Simulation summary

## diamond cubic Si (Fd-3m), Pt on Si's site next to interstitial H, charge -1, C1 but nearly Cs symmetry, local vibrational mode: the highest of 3, mainly a stretch of Pt-H
r2SCAN meta-GGA results
remark: the ground state's spin is unsure
share of the mode's kinetic energy (on the defect's H): 1
angle of the motion from a ⟨111⟩ direction (for the defect's H): 5 degrees

## 4H-CSi, O_{C}–H_{i}, 4H polytype, charge -1, C1 symmetry, local vibrational mode: the 4th highest of 4, an asymmetric Si-O-Si stretch
r2SCAN meta-GGA results
remark: may lie within the host's longitudinal optical band
share of the mode's kinetic energy (on the defect's O): 0.58
share of the mode's kinetic energy (on a Si 1.62 Å from the defect's O): 0.12
share of the mode's kinetic energy (on a Si 1.64 Å from the defect's H): 0.04
share of the mode's kinetic energy (on the defect's H): 0.03
angle of the motion from the c axis (for the defect's O): 25 degrees